Simulation summary

When WMo3Se8 [Pmm2] (-1.5% isotropic strain within the (010) plane) is calculated with optB88-vdW (remark: doubtful), the me* is 0.85 m₀. When InAlN2 [Pna21] (+1% uniaxial strain along [010]) is calculated with PBE, the me* is 0.18 m₀. When InGa3Se4 [P3m1] is calculated with PBE+D3(BJ), the me* is 0.09 m₀. When NaNbO3 [R3c] is calculated with optB86b-vdW, the me* is 1.04 m₀. We ran PBEsol on CuCNSe [R3m] (on the lattice of CuCNS) and found that its me* is 1.06 m₀. We ran PBE+D3(BJ) on AlB7N8 [Fmm2] (at 2 GPa) and found that its me* is 0.81 m₀. When InSc2AlN4 [P3m1] is calculated with optB88-vdW, the me* is 0.30 m₀. When K2PdC2 [P-3m1] is calculated with r2SCAN, the me* is 0.39 m₀. When 2H β-gallium(II) selenide (+2.25% shear, axes [1-100] and [0001]) is calculated with SCAN (remark: doubtful), the me* is 0.13 m₀. As measured, unstrained GaSe (hexagonal, P63/mmc) has an electron mass of 0.5 m_e (in the basal plane). We ran rev-vdW-DF2 on YAlN2 [R3m] and found that its me* is 0.25 m₀. When δ-MgB2H8 (+1% biaxial strain in (100), no Poisson relaxation) is calculated with optB86b-vdW, the me* is 0.63 m₀. When Ge3Si13 [Pm] (-0.75% isotropic strain within the (001) plane) is calculated with GFN1-xTB (tight binding) (remark: doubtful: the gap is so narrow that the bands may be inverted), the me* is 0.39 m₀.